Hf3CoB7 (Cmcm) by r²SCAN -> spectral reflectance R(λ) at 450 nm 44 %, spectral reflectance R(λ) at 550 nm 49 %, spectral reflectance R(λ) at 633 nm 50 %, spectral reflectance R(λ) at 650 nm 49 %
Rb4AuI2Cl (No. 10) by HSE -> calculated minimum direct energy gap 3.96 eV, calculated E_g (with SOC) 3.89 eV, calculated smallest same-k valence-to-conduction gap with SOC 3.89 eV
CaIrAl2 (Cmcm) by r²SCAN -> elastic tensor component C44 35.5 GPa, elastic tensor component C55 73.9 GPa, elastic tensor component C66 30.7 GPa
CrIr2Zn2 (No. 139), recoil-free γ-ray resonance absorption by iridium-193 by r²SCAN -> δ(Ir) relative to metallic Ir 0.01 mm/s